Computed values

We ran DFT (r2SCAN) on HgAg2GeTe2S2 (space group C2) (remark: doubtful) and found that its directional harmonic mean hole mass ⟨1/mh*⟩⁻¹ is 0.195 mₑ.
When a sheet of Sn2PtS6 (space group C2/m) (2 layers) is calculated with rev-vdW-DF2, the directional harmonic mean hole mass ⟨1/mh*⟩⁻¹ is 0.502 mₑ.
We ran DFT (r2SCAN) on RbSeS2 (space group P1) (remark: doubtful: it relaxed to a cell whose proportions differ from the given one's by over 8%) and found that its directional harmonic mean hole mass ⟨1/mh*⟩⁻¹ is 0.910 mₑ, its GH is 4.44 GPa, its VRH-averaged elastic modulus E is 11.19 GPa, its Poisson's ratio (Hill) is 0.261, its polycrystalline longitudinal elastic wave velocity vl is 2.143 km s⁻¹ and its aggregate shear-wave velocity VS is 1.220 km s⁻¹.
When Pb5CdS6 (space group C2/m) is calculated with DFT (r2SCAN), the directional harmonic mean hole mass ⟨1/mh*⟩⁻¹ is 0.487 mₑ, the GH is 27.57 GPa, the VRH-averaged elastic modulus E is 71.03 GPa, the energy of mixing ΔE_mix (reference states: PbS and CdS, both in space group Fm-3m) is 12.95 meV atom⁻¹, the Poisson's ratio (Hill) is 0.288 and the polycrystalline longitudinal elastic wave velocity vl is 3.579 km s⁻¹.
We ran DFT (PBEsol) on Y3LuS3O4 (space group Amm2) and found that its directional harmonic mean hole mass ⟨1/mh*⟩⁻¹ is 0.852 mₑ and its energy of mixing ΔE_mix (reference states: Y4S3O4 and Lu4S3O4, both in space group Amm2) is -2.616 meV atom⁻¹.
When CuLaMgP2 (space group P3m1) is calculated with hybrid DFT (HSE06), the directional harmonic mean hole mass ⟨1/mh*⟩⁻¹ is 0.352 mₑ.
When CdIn2GeSe4 (space group I-42m) is calculated with rMS-RPBEl (remark: doubtful: the gap is so narrow that the bands may be inverted), the directional harmonic mean hole mass ⟨1/mh*⟩⁻¹ is 0.532 mₑ.
When Ga2AlIn3Sb6 (space group P31m) is calculated with mBJ, the directional harmonic mean hole mass ⟨1/mh*⟩⁻¹ is 0.110 mₑ.
We ran DFT (r2SCAN) on KLiTe (space group P4/nmm) (remark: doubtful) and found that its directional harmonic mean hole mass ⟨1/mh*⟩⁻¹ is 0.704 mₑ.
We ran DFT (r2SCAN) on BiAgOSe (space group P4/nmm) and found that its directional harmonic mean hole mass ⟨1/mh*⟩⁻¹ is 0.457 mₑ.
When a two-dimensional crystal of FeC6Sn2N6 (space group P-3) (1-layer) is calculated with rVV10, the directional harmonic mean hole mass ⟨1/mh*⟩⁻¹ is 2.879 mₑ.
We ran DFT (PBEsol) on Au3Na2KP2 (space group R-3m) (remark: doubtful: the gap is so narrow that the bands may be inverted) and found that its directional harmonic mean hole mass ⟨1/mh*⟩⁻¹ is 0.157 mₑ.
When SrSO2 (space group Aea2) is calculated with DFT (PBEsol), the directional harmonic mean hole mass ⟨1/mh*⟩⁻¹ is 1.692 mₑ, the GH is 17.13 GPa, the VRH-averaged elastic modulus E is 46.83 GPa, the Γ-point frequency of the computational cell's topmost phonon branch is 805.5 1/cm, the Poisson's ratio (Hill) is 0.367 and the polycrystalline longitudinal elastic wave velocity vl is 4.552 km s⁻¹.
We ran DFT (r2SCAN) on Ag2BeSiTeSe3 (space group P1) (remark: doubtful) and found that its directional harmonic mean hole mass ⟨1/mh*⟩⁻¹ is 0.360 mₑ.
We ran DFT (PBEsol) on Cs2TlCl5 (space group I4mm) and found that its directional harmonic mean hole mass ⟨1/mh*⟩⁻¹ is 2.018 mₑ, its GH is 2.54 GPa, its VRH-averaged elastic modulus E is 7.04 GPa, its C11 is 14.40 GPa and its C12 is 7.30 GPa.
We ran r2SCAN+D4 on HgCd2S2Te (space group I-4m2) and found that its directional harmonic mean hole mass ⟨1/mh*⟩⁻¹ is 0.185 mₑ.
When Pt2SnO6 (space group C2/m) is calculated with mTASK (remark: doubtful), the directional harmonic mean hole mass ⟨1/mh*⟩⁻¹ is 2.257 mₑ.
When PbSnPd2F12 (space group R-3m) is calculated with DFT (PBEsol), the directional harmonic mean hole mass ⟨1/mh*⟩⁻¹ is 2.719 mₑ.
We ran hybrid DFT (HSE06) on ordered FeSi0.75Ge1.25 (space group C2) and found that its directional harmonic mean hole mass ⟨1/mh*⟩⁻¹ is 0.226 mₑ and its energy of mixing ΔE_mix (reference states: FeGe2 and FeSi2, both in space group P42/mnm) is 17.15 meV atom⁻¹.
We ran DFT (PBEsol) on Cs5CuSb2 (space group R-3m) and found that its directional harmonic mean hole mass ⟨1/mh*⟩⁻¹ is 0.760 mₑ, its GH is 5.05 GPa, its VRH-averaged elastic modulus E is 13.58 GPa, its C11 is 26.46 GPa and its C12 is 11.55 GPa.
When Cd2CaCs2S4 (space group C2/m) is calculated with MS1, the directional harmonic mean hole mass ⟨1/mh*⟩⁻¹ is 0.995 mₑ.
We ran LMBJ on ordered Sr0.5Ca0.5S (space group I4_1/amd) and found that its directional harmonic mean hole mass ⟨1/mh*⟩⁻¹ is 0.667 mₑ.
When AlMg2NaSe4 (space group I-42m) is calculated with hybrid DFT (HSE06) (remark: doubtful), the directional harmonic mean hole mass ⟨1/mh*⟩⁻¹ is 1.559 mₑ.
We ran WC on ordered KI0.5Br1.5 (space group C2/m) (remark: doubtful) and found that its directional harmonic mean hole mass ⟨1/mh*⟩⁻¹ is 2.779 mₑ.